First-principles data

Formula & Space group & Method & Remark & ΔE$_{mix}$ vs. Cmcm Ti$_3$Ge and Cmcm Nb$_3$Ge [meV/atom] \\
\hline
TiNb$_2$Ge & Cmcm & DFT (LDA) & doubtful: it includes the strain energy of another functional's geometry & 46.56 \\